{"formula": "scission of the B–O bond in the borosilicate glass model cluster B(OH)2-OSi(OH)3 by aqueous HF2⁻", "case": "no further explicit solvent waters, etchant at 1 M, associative pathway", "xc": "ωB97M-V/SMD//B3LYP-D4", "remark": "this method missed its lab check; with so few waters the separated reactants lie too high, so the etchant seems too reactive", "relative electronic energy of the pre-reactive complex (separated reactants set to zero) [kJ/mol]": -60.1, "electronic energy of the first transition state (B–F bond formation with hydrogen transfer) with respect to the isolated reactants [kJ/mol]": -27.4, "E_elec rel. to isolated reactants (INT, adduct) [kJ/mol]": -62.2, "electronic energy of TS2 (B-O bond cleavage and H transfer) relative to the separated reactants [kJ/mol]": 1.4, "electronic energy of the product complex relative to the isolated reactants [kJ/mol]": -87.0}
{"formula": "Al vacancy in the near-interface region of Si3N4 on polar-face Al0.25Ga0.75N", "case": "depth 3.9 Å in Al0.25Ga0.75N, interface 2 = N-polar (000-1) Al0.25Ga0.75N meeting Si3N4, 4 N nearest neighbours", "xc": "r2SCAN meta-GGA", "remark": "one site in one model; a nearby site is lower; a lower state of another sort isn't counted; the defect moves or rebonds away from this site; not converged with the cell's size; the same calculation in HSE06 missed its lab check", "effective correlation energy U_eff at charge state -2 [eV]": 0.29}
{"formula": "Si", "case": "substitutional arsenic impurity adjacent to the chlorine interstitial, total spin moment of 1 μB in the +1 charge state and 0 μB in the 0 charge state, with a metastable structure in the +1 charge state", "xc": "DD-r2SCAN", "remark": "it has rearranged away from the named sites; one charge is never the lowest (negative U); such values missed their lab check", "vertical emission energy for recombination of a conduction band electron with the defect in charge state +1 [eV]": 0.66, "vertical optical transition energy for hole ionization at q = +1 [eV]": 0.49}
{"formula": "H3O⁺-assisted cleavage of the Si-Si bond in the silicon model cluster SiHF2-SiH3 by HF in water", "case": "3 extra explicit H2O, [preassociated etchant] = 1 M, associative mechanism", "xc": "DLPNO-CCSD(T)/CBS//B3LYP-D4 plus ωB97M-V/SMD solvation", "remark": "this method missed its lab check", "complexation free energy at 25 °C (reactant complex minus separated reactants) [kJ/mol]": 37.4, "ΔG of TS1 for Si-F bond formation at 25 °C with respect to the separate reactants [kJ/mol]": 45.5, "ΔG(INT) vs. separated reactants (adduct, 25 °C) [kJ/mol]": 45.8, "TS2 free energy referenced to the infinitely separated reactants (Si–Si bond rupture and H transfer, 25 °C) [kJ/mol]": 119.5, "Gibbs free energy of the product complex relative to the separated reactants at 25 °C [kJ/mol]": -91.0}
{"formula": "Rh(EtCp)(chd) adsorbed on Rh(211) precovered with 7.3 CO per nm²", "case": "1.78 nm² cell, chd: 1,3-cyclohexadiene", "xc": "rev-vdW-DF2", "adsorbate net charge from Bader charge analysis [e]": 0.70, "change in surface work function after adsorption [eV]": -1.34, "largest harmonic frequency of the adsorbed species [cm^-1]": 3126}
{"formula": "silicon nitride wet-etch step in which H2O cleaves the Si-N bond of the model cluster SiF3-NHSiF3 in aqueous solution", "case": "+3 explicit H2O, pure H2O, associative", "xc": "ωB97M-V/C-PCM//B3LYP-D4", "remark": "this method missed its lab check; ωB97M-V's Si-N barriers are far below those from measured etch rates", "free energy of activation ΔG_act (25 °C, max. rise from reactants or any prior minimum) [kJ/mol]": 31.9, "log10 of the reaction rate per bond in 1/s from the Eyring equation for pure water at 25 °C": 7.2}
{"formula": "tetragonal HfSiO4", "sg": "I41/amd, tetragonal", "case": "nitrogen atom occupying an oxygen lattice site adjacent to a phosphorus atom occupying a silicon lattice site, charge -2, atom: N with 1 P at 1.56 Å and 2 Hf at 2.11 to 2.14 Å, part of the defect", "xc": "HSE06 ΔSCF on r2SCAN geometries", "remark": "such values missed their lab check", "N 1s core-level binding energy shift relative to substitutional N on the O site in charge state -1 [eV]": 0.25}
{"formula": "amorphous Ru50Ti50 with one Ru atom replaced by Zr", "case": "sample mean, one value per site", "xc": "PBEsol on r2SCAN geometries", "remark": "the same calculation in r2SCAN missed its lab check; a learned potential made the glass; only 1 site gave a value; sites were chosen for an easy hop of the host's atom", "vacancy-mechanism activation energy referenced to Ru self-diffusion, ΔE_m − E_b with E_b positive for attraction [eV]": -0.51}
{"formula": "indium gallium oxide (amorphous, 1 In per 2 Ga)", "case": "O atom (bonded to 1 In and 3 Ga at 1.91 to 2.16 Å), defect-free, melt-quenched sample 7", "xc": "HSE06 on r2SCAN geometries", "remark": "such values missed their lab check; a learned potential made the glass", "C_Q (e²qQ/h) of ¹⁷O [MHz]": -3.43}
{"formula": "gas-phase protolysis Pt(CH3)2(cod) + HBr → Pt(CH3)(cod)Br + CH4", "case": "cod: 1,5-cyclooctadiene", "xc": "ωB97X-D3(BJ)", "r(Pt–Br) for the bond formed in the first product [Å]": 2.43, "Mayer bond order of the new Pt-Br bond in the first product": 0.76, "Hirshfeld charge of Pt in the first product [e]": 0.37, "length of the new hydrogen–carbon bond in the second reaction product [Å]": 1.10, "Mayer bond order between the newly bonded H and C atoms in the second product": 1.00}
{"formula": "hydroxylated monoclinic HfO2(001), with 7.6 bridging OH per nm²", "case": "reaction O-H* + Zr(NMe2)4 → O-Zr(NMe2)3* + HNMe2 (first ligand exchange), 1.06 nm² surface cell", "xc": "r2SCAN+rVV10", "vacuum-referenced highest occupied level of the unreacted slab [eV]": -7.11, "E_LUMO of the slab vs. vacuum (before the step) [eV]": -2.31, "E_HOMO − E_vac of the slab after the reaction step with any gaseous product removed [eV]": -5.08, "E_LUMO − E_vac of the slab after reaction, with any gaseous byproduct removed [eV]": -1.87}
{"formula": "TiN(111)/o-Hf0.5Zr0.5O2/TiN(111) heterostructure with extra O at an areal density of 5.6 nm⁻²", "case": "added O atom (bonded to 1 Hf at 2.04 Å and 3 Ti at 2.13 to 2.15 Å; 1.2 Å outside the electrode's outer plane that the polarization points towards) at interstitial O (1.2 Å outside the electrode's outer plane that the polarization points towards) in a stack", "xc": "r2SCAN ΔSCF", "remark": "atoms' shifts narrowly missed their lab check; one small model of the interface; the oxide has a head-to-head domain wall; includes a wider rearrangement of the stack; atoms move off their sites; the shift's zero is unsure by a few tenths of an eV", "O 1s BE shift with respect to the mean pristine orthorhombic Hf0.5Zr0.5O2 line between 3 and 5.5 Å from the metal [eV]": -0.38}
{"formula": "pristine p(2×2)-reconstructed Ge(100) with buckled dimers", "case": "Si atom (in Cl3Si; bonded to 3 Cl, and to Ge of the surface) of the adsorbed product of the step SiCl3* → SiCl2* + Cl* (earlier: Si2Cl6 dissociates at its bond to SiCl3; SiCl3 = trichlorosilyl), 0.78 nm⁻² coverage", "xc": "r2SCAN ΔSCF on r2SCAN+rVV10 geometries", "remark": "not checked against measurements; the product may have lower forms", "Si 2p3/2 CLS vs. the Si site with 3 Cl and one Si as bonded neighbors in gas-phase Si2Cl6 [eV]": -2.14, "initial-state contribution to the Si 2p3/2 core-level shift relative to Si bonded to 3 Cl and Si in gas-phase Si2Cl6 [eV]": -0.27, "final-state contribution to the Si 2p3/2 core-level shift relative to Si bonded to 3 Cl and Si in gas-phase Si2Cl6 [eV]": -1.87}
{"formula": "adsorbate-free Ru(0001)", "case": "band of the bend of CH bonded to two C and Ru (mixed with the bend of NH bonded to C and Ru; C-C stretch of CH bonded to two C and Ru; the 4th highest in wavenumber of 7 such; 3 modes per cell) at the reacting site after the step aniline → NHPh* + H* (aniline dissociates at a bond to H), 1.0 nm² supercell", "xc": "r2SCAN+rVV10", "remark": "not checked against measurements; the product may have lower forms", "integrated IR absorption intensity per cell, polarised along the surface normal [km/mol]": 0.9}
{"formula": "the reaction Si2Cl6* → 2 SiCl3* on Ni/Si-terminated NiSi(111) precovered with 7.8 Ni per nm²", "case": "1.16 nm² cell", "xc": "harmonic transition-state theory on rev-vdW-DF2", "remark": "this method missed its lab check on clean surfaces' barriers; an adsorbed state may be short-lived; the path may rise further; only an estimate, as no saddle converged; may be too fast, as any rise to the separated fragments isn't counted", "log10 k_fwd (s⁻¹) at 200 °C": 13.0, "log10 k_fwd (s⁻¹) at 300 °C": 12.8, "log10 k_fwd (s⁻¹) at 400 °C": 12.7}
{"formula": "InGaZnO4 (R3m) containing 3.1×10²¹ cm⁻³ of Ge_Zn defects (25% of Zn sites)", "case": "periodically doped crystal, Ga and Zn segregated by layer, neutral dopants in a C_s configuration, cell held at the pristine r2SCAN size and shape, no spin-orbit interaction", "xc": "r2SCAN meta-GGA", "remark": "not checked against measurements; the host is distorted throughout the cell; the valence band edge is ill-defined", "theoretical centre of gravity of the impurity band in the band gap above the top of the valence band [eV]": 1.50, "theoretical lower edge of the in-gap impurity band relative to the VBM [eV]": 0.76, "theoretical E_max(in-gap impurity band) − E_v [eV]": 1.70, "occupancy of the in-gap impurity band [%]": 100, "Ge site-projected character of the impurity band (IB) within the bandgap [%]": 31, "weight of the in-gap impurity band on the neighbors of Ge [%]": 50}